Calculated properties

amorphous In-Ga-Zn oxide (In:Ga:Zn = 1:1:4), O atom (bonded to 4 Zn; 2.95 Å from the defect) at interstitial H (charge +1; as a hydroxyl; nearest metals Ga at 2.5 Å, Zn at 2.5 Å, Zn at 2.6 Å, Zn at 2.7 Å and In at 2.8 Å) by HSE06 on r2SCAN geometries (remark: such values missed their lab check; a learned potential made the glass) => ¹⁷O quadrupole coupling constant (C_Q) 2.95 MHz
amorphous In-Ga-O with In:Ga = 1:5, O atom (bonded to 1 In and 2 Ga; 2.83 Å from the defect) at an O vacancy holding one H (charge -1; as H on metal; the missing O was bonded to 3 Ga; nearest metals Ga at 1.6 Å, In at 1.8 Å, Ga at 2.1 Å, Ga at 3.1 Å and Ga at 3.4 Å) by r²SCAN (remark: such values missed their lab check; a learned potential made the glass; metals trap two of the electrons, and in HSE06 such forms are almost never as stable as charge +1) => ¹⁷O quadrupole coupling constant (C_Q) -6.11 MHz, quadrupolar asymmetry parameter ηQ 0.20
amorphous In-Ga-Zn oxide (In:Ga:Zn = 3:1:2), O atom (bonded to 1 In, 1 Ga and 2 Zn at 1.94 to 2.24 Å), defect-free, quenched sample 1 by LAK on r2SCAN geometries (remark: such values missed their lab check; a learned potential made the glass) => ¹⁷O quadrupole coupling constant (C_Q) 2.81 MHz
amorphous 2:2:1 indium-gallium-zinc oxide, O atom (bonded to 2 In, 1 Ga and 2 Zn at 1.97 to 2.60 Å), defect-free, quenched sample 3 by LAK on r2SCAN geometries (remark: such values missed their lab check; a learned potential made the glass) => ¹⁷O quadrupole coupling constant (C_Q) -2.36 MHz
amorphous InGaZnO4 with a low mass density of 4.75 g cm⁻³, O atom (bonded to 1 In, 1 Ga and 1 Zn; 2.66 Å from the defect) at an O vacancy holding one H (charge -1; as H on metal; the missing O was bonded to 2 In and 1 Ga; nearest metals Ga at 1.9 Å, In at 2.0 Å, In at 2.2 Å, Zn at 3.3 Å and Zn at 3.4 Å) by r²SCAN (remark: such values missed their lab check; a learned potential made the glass; the structure isn't a minimum in HSE06; metals trap two of the electrons, and in HSE06 such forms are almost never as stable as charge +1) => ¹⁷O quadrupole coupling constant (C_Q) 5.43 MHz, quadrupolar asymmetry parameter ηQ 0.29
amorphous 3:2:1 indium-gallium-zinc oxide, O atom (neighbours Ga at 1.80 Å (which has 4 O), In at 2.13 Å (6 O), In at 2.23 Å (5 O), Zn at 2.36 Å (4 O); 2.6 Å from the defect) at an O vacancy holding two H (charge 0; as two H on metals; the missing O was bonded to 2 In and 1 Zn; nearest metals In at 2.0 Å, Zn at 2.3 Å, In at 2.4 Å, Ga at 2.8 Å and Ga at 3.4 Å) by LAK on r2SCAN geometries (remark: such values missed their lab check; a learned potential made the glass) => ¹⁷O quadrupole coupling constant (C_Q) -3.39 MHz, quadrupolar asymmetry parameter ηQ 0.67
amorphous In-Zn-O with In:Zn = 1:1, O atom (bonded to 3 In and 1 Zn; 3.36 Å from the defect) at an O vacancy holding one H (charge +1; as H on metal; the missing O was bonded to 4 In; nearest metals In at 2.1 Å, In at 2.2 Å, In at 2.2 Å, In at 2.4 Å and Zn at 3.5 Å) by r²SCAN (remark: such values missed their lab check; a learned potential made the glass) => ¹⁷O quadrupole coupling constant (C_Q) -3.81 MHz, quadrupolar asymmetry parameter ηQ 0.62
amorphous In-Ga-O with In:Ga = 1:1, O atom (bonded to 2 In and 1 Ga at 1.95 to 2.16 Å), defect-free, quenched sample 4 by LAK on r2SCAN geometries (remark: such values missed their lab check; a learned potential made the glass) => ¹⁷O quadrupole coupling constant (C_Q) 4.51 MHz
amorphous 3:1:1 indium-gallium-zinc oxide, O atom (bonded to 2 In and 2 Ga; 3.04 Å from the defect) at interstitial H (charge +1; as a hydroxyl; nearest metals In at 2.6 Å, Zn at 2.7 Å, In at 2.7 Å, Ga at 2.7 Å and In at 2.8 Å) by HSE06 on r2SCAN geometries (remark: such values missed their lab check; a learned potential made the glass) => ¹⁷O quadrupole coupling constant (C_Q) -2.33 MHz
amorphous In-Ga oxide (In:Ga = 3:1), O atom (bonded to 3 In and 1 Ga; 3.58 Å from the defect) at interstitial H (charge -1; as a hydroxyl; nearest metals In at 2.6 Å, In at 2.6 Å, In at 3.2 Å, Ga at 3.2 Å and In at 3.3 Å) by LAK on r2SCAN geometries (remark: such values missed their lab check; a learned potential made the glass; it may ionize in a larger cell; metals trap two of the electrons, and in HSE06 such forms are almost never as stable as charge +1) => ¹⁷O quadrupole coupling constant (C_Q) -1.11 MHz
amorphous 4:1:1 indium-gallium-zinc oxide, O atom (bonded to 3 In and 1 Ga at 1.84 to 2.46 Å), defect-free, quenched sample 2 by r2SCAN with semicore states (remark: such values missed their lab check; a learned potential made the glass) => ¹⁷O quadrupole coupling constant (C_Q) 1.73 MHz
amorphous 4:2:3 indium-gallium-zinc oxide, O atom (bonded to 1 In and 2 Ga at 1.84 to 2.10 Å), defect-free, quenched sample 5 by r2SCAN with semicore states (remark: such values missed their lab check; a learned potential made the glass) => ¹⁷O quadrupole coupling constant (C_Q) 4.93 MHz
amorphous In2O3, O atom (bonded to 3 In; 1.68 Å from the defect) at interstitial H (charge -1; as a hydroxyl; nearest metals In at 2.6 Å, In at 2.6 Å, In at 2.8 Å, In at 2.9 Å and In at 3.0 Å) by r²SCAN (remark: such values missed their lab check; a learned potential made the glass; it may ionize in a larger cell; metals trap two of the electrons, and in HSE06 such forms are almost never as stable as charge +1; includes a lasting rearrangement of the glass) => ¹⁷O quadrupole coupling constant (C_Q) 4.92 MHz, quadrupolar asymmetry parameter ηQ 0.69
amorphous In-Ga-O with In:Ga = 1:2, O atom (bonded to 3 Ga; 2.60 Å from the defect) at an O vacancy (charge +2; the missing O was bonded to 1 In and 2 Ga; nearest metals Ga at 1.8 Å, Ga at 2.2 Å, In at 2.7 Å, Ga at 3.5 Å and Ga at 3.5 Å) by LAK on r2SCAN geometries (remark: such values missed their lab check; a learned potential made the glass; includes a lasting rearrangement of the glass) => ¹⁷O quadrupole coupling constant (C_Q) 5.96 MHz
amorphous 1:3:2 indium-gallium-zinc oxide, O atom (bonded to 2 Ga and 1 Zn; 3.60 Å from the defect) at interstitial H (charge +1; as a hydroxyl; nearest metals Ga at 2.4 Å, Ga at 2.5 Å, Ga at 2.5 Å, Ga at 2.7 Å and In at 3.2 Å) by HSE06 on r2SCAN geometries (remark: such values missed their lab check; a learned potential made the glass) => ¹⁷O quadrupole coupling constant (C_Q) 4.23 MHz
amorphous In-Ga-Zn oxide (In:Ga:Zn = 2:1:1), O atom (bonded to 3 In; 2.67 Å from the defect) at interstitial H (charge -1; as H on metal; nearest metals In at 1.8 Å, In at 1.9 Å, Ga at 2.8 Å, In at 3.4 Å and Ga at 3.5 Å) by r²SCAN (remark: such values missed their lab check; a learned potential made the glass; usually not the lowest form at this charge) => ¹⁷O quadrupole coupling constant (C_Q) 4.70 MHz, quadrupolar asymmetry parameter ηQ 0.61
amorphous In-Zn oxide (In:Zn = 1:3), O atom (bonded to 2 In and 2 Zn; 3.36 Å from the defect) at an O vacancy (charge 0; the missing O was bonded to 4 Zn; nearest metals Zn at 1.5 Å, Zn at 1.9 Å, Zn at 2.2 Å, Zn at 2.3 Å and Zn at 3.3 Å) by r²SCAN (remark: such values missed their lab check; a learned potential made the glass; includes a lasting rearrangement of the glass) => ¹⁷O quadrupole coupling constant (C_Q) 2.44 MHz, quadrupolar asymmetry parameter ηQ 0.65
amorphous In-Ga-Zn oxide (In:Ga:Zn = 1:3:6), O atom (bonded to 1 In and 3 Zn; 3.07 Å from the defect) at an O vacancy (charge 0; the missing O was bonded to 1 In, 1 Ga and 1 Zn; nearest metals Ga at 1.7 Å, In at 1.8 Å, Zn at 2.5 Å, Zn at 3.3 Å and Zn at 3.5 Å) by LAK on r2SCAN geometries (remark: such values missed their lab check; a learned potential made the glass) => ¹⁷O quadrupole coupling constant (C_Q) -2.22 MHz
amorphous 2:1:2 indium-gallium-zinc oxide, O atom (bonded to 1 Ga and 3 Zn; 3.88 Å from the defect) at interstitial H (charge -1; as a hydroxyl; nearest metals Ga at 2.4 Å, Zn at 2.4 Å, Zn at 2.6 Å, Zn at 2.7 Å and Zn at 2.9 Å) by HSE06 on r2SCAN geometries (remark: such values missed their lab check; a learned potential made the glass; metals trap two of the electrons, and in HSE06 such forms are almost never as stable as charge +1; includes a lasting rearrangement of the glass) => ¹⁷O quadrupole coupling constant (C_Q) 1.45 MHz
amorphous 2:3:1 indium-gallium-zinc oxide, O atom (bonded to 1 In, 2 Ga and 1 Zn; 3.48 Å from the defect) at an O vacancy holding two H (charge 0; as two H on metals; the missing O was bonded to 2 In, 1 Ga and 1 Zn; nearest metals In at 1.8 Å, Ga at 2.1 Å, Zn at 2.4 Å, In at 2.4 Å and In at 3.4 Å) by HSE06 on r2SCAN geometries (remark: such values missed their lab check; a learned potential made the glass) => ¹⁷O quadrupole coupling constant (C_Q) 4.39 MHz
amorphous 5:1:3 indium-gallium-zinc oxide, O atom (bonded to 2 In and 2 Zn at 1.95 to 2.17 Å), defect-free, quenched sample 2 by LAK on r2SCAN geometries (remark: such values missed their lab check; a learned potential made the glass) => ¹⁷O quadrupole coupling constant (C_Q) -1.74 MHz
amorphous In-Zn-O with In:Zn = 1:2, O atom (bonded to 1 In and 3 Zn; 3.88 Å from the defect) at an O vacancy holding one H (charge -1; as H on metal; the missing O was bonded to 1 In and 2 Zn; nearest metals Zn at 1.8 Å, Zn at 2.0 Å, In at 2.2 Å, In at 3.2 Å and Zn at 3.3 Å) by LAK on r2SCAN geometries (remark: such values missed their lab check; a learned potential made the glass; it may ionize in a larger cell; metals trap two of the electrons, and in HSE06 such forms are almost never as stable as charge +1) => ¹⁷O quadrupole coupling constant (C_Q) -1.64 MHz
amorphous 1:1:2 indium-gallium-zinc oxide, O atom (bonded to 1 In, 1 Ga and 1 Zn; 3.14 Å from the defect) at interstitial H (charge -1; as a hydroxyl; nearest metals Zn at 2.3 Å, In at 2.5 Å, In at 2.8 Å, Zn at 2.8 Å and Ga at 3.1 Å) by HSE06 on r2SCAN geometries (remark: such values missed their lab check; a learned potential made the glass; it may ionize in a larger cell; metals trap two of the electrons, and in HSE06 such forms are almost never as stable as charge +1; includes a lasting rearrangement of the glass) => ¹⁷O quadrupole coupling constant (C_Q) 5.39 MHz
amorphous Ga-Zn-O with Ga:Zn = 1:2, O atom (of a hydroxyl; neighbours Zn at 1.97 Å (which has 4 O), Zn at 2.01 Å (5 O), Zn at 2.05 Å (4 O); H at 0.980 Å; 0.98 Å from the defect) at interstitial H (charge +1; as a hydroxyl; nearest metals Zn at 2.3 Å, Zn at 2.4 Å, Ga at 2.5 Å, Zn at 2.5 Å and Zn at 2.6 Å) by HSE06 on r2SCAN geometries (remark: such values missed their lab check; a learned potential made the glass) => ¹⁷O quadrupole coupling constant (C_Q) -5.04 MHz, quadrupolar asymmetry parameter ηQ 0.15